Computed values

Crystal & Symmetry & Case & Theory & Remark & Result \\
\hline
Ag5Li3 & P4/mmm & -0.5% biaxial strain in the (110) plane & optB88-vdW & - & electronic DOS in a window of about ±0.2 eV centered on the Fermi energy 0.352 states/eV per atom \\
rhombohedral RuZrNbN$_{2}$ & #160 & uniaxially strained by -2% along [0001] & rSCAN & - & electronic DOS in a window of about ±0.2 eV centered on the Fermi energy 0.582 states/eV per atom \\
orthorhombic Cd$_{3}$Cu$_{2}$O$_{5}$ & #71 & - & DFT-PBEsol & - & electronic DOS in a window of about ±0.2 eV centered on the Fermi energy 0.256 states/eV per atom \\
hexagonal titanium monosulfide & #187 & (11$\bar{2}$0) biaxial strain, ε = +2.4% & DFT-HSE06 & - & calculated VBM–CBM gap 0.00 eV \\
hexagonal chromium titanium aluminum carbide & #194 & - & DFT-r2SCAN & - & volume per atom 11.3 Å3/atom \\
monoclinic K$_{2}$Li$_{2}$HfS$_{4}$ & #12 & - & DFT-r2SCAN & doubtful & electron effective mass 0.55 m₀ \\
trigonal NbVSi$_{3}$C$_{5}$ & #156 & - & DFT-PBEsol & - & ρ$_{calc}$ 4.275 g/cm^3; average nearest-neighbor distance ⟨d$_{NN}$⟩ 1.912 Å; unit-cell edge length a 3.118 Å; cell length c 13.30 Å; average V-site bond length (4 nearest neighbors) 1.940 Å \\
trigonal NaLiZnO$_{2}$ & #156 & uniaxially strained by -2.4% along [0001] & DFT (LDA) & - & electron effective mass 0.29 m₀ \\
orthorhombic cadmium stannate & #55 & - & DFT-PBEsol & - & bulk modulus K 150 GPa \\
trigonal Ga$_{6}$N$_{4}$PAs & #156 & - & DFT-PBEsol & - & stiffness matrix element C44 54.24 GPa; ν$_{H}$ 0.273; Vickers hardness predicted by an empirical model 9.989 GPa; polycrystalline longitudinal sound velocity 6.141 km s⁻¹; v$_{t}$ (polycrystal) 3.432 km s⁻¹; θ$_{D}$^el 468.7 K \\
Ba2AlSnP & P21/m & - & DFT-r2SCAN & doubtful: the gap is so narrow that the bands may be inverted & hole effective mass (harmonic mean over directions) 0.224 m₀ \\
cubic Rh$_{7}$Ag & #225 & - & PET-OMat-S (machine-learned potential) & - & G$_{VRH}$ 112.8 GPa; modulus of elasticity (Hill average) 287.4 GPa; stiffness matrix element C11 316.9 GPa; stiffness matrix element C12 158.6 GPa; stiffness matrix element C44 143.1 GPa; ν$_{H}$ 0.273 \\
orthorhombic ordered CuIn$_{0.25}$Ga$_{0.25}$Al$_{0.5}$S$_{2}$ & #38 & uniaxially strained by +2% along [100] & DFT-r2SCAN & - & volume per atom 19.2 Å3/atom \\
orthorhombic ordered Nb$_{0.25}$Ta$_{0.75}$B & #25 & - & vdW-DF3-opt2 & - & electronic DOS in a window of about ±0.2 eV centered on the Fermi energy 0.215 states/eV per atom \\
orthorhombic Zn$_{3}$SeTe$_{2}$ & #21 & - & DFT-r2SCAN & - & calculated E$_{g}$^dir 0.922 eV \\
tetragonal Zr$_{2}$FePd & #123 & 120-degree spiral spin configuration & DFT-r2SCAN & - & electronic DOS in a window of about ±0.4 eV centered on the Fermi energy 0.933 states/eV per atom \\